Calculated properties

| compound | symmetry | system | functional | magnetic moment [Bohr magnetons per atom] |
|---|---|---|---|---|
| Mn₂CoNiSb₂ (manganese cobalt nickel antimonide) | R3m | at a pressure of 6 GPa | PBE | 1.2 |